Crystal & Space group & System & Functional & Remark & Work function [eV] & measured \\
\hline
Al(111) under 1.5% of biaxial compression & - & - & PBEsol & - & 4.18 & - \\
TiN (titanium nitride) & No. 225 & (2 4 3) face, unreconstructed, vicinal to N-terminated (111), lowest-energy edge termination in PBEsol at midway chemical potentials, least-coordinated atom N (3 neighbours), 1 N atom per period fewer than bulk plus terraces & r2SCAN+rVV10 on rescaled PBEsol geometries & not checked against measurements & 5.11 & TiN (Fm-3m): work function = 3.75 eV \\